DFT results

ordered SnS1.25Se0.75 (P3m1) was studied in PBE+D3(BJ), where its hole effective mass mh* harmonically averaged over directions equals 0.760 mₑ.

a rocksalt indium monophosphide(001) slab (Fm-3m) (t_film = 13.6 Å) was studied in DFT (r2SCAN), where its surface energy γ equals 0.45 J m⁻². Measurements on InP (F-43m) find a surface energy of 0.86 J/m² (single crystal, (110) face, indentation bend fracture).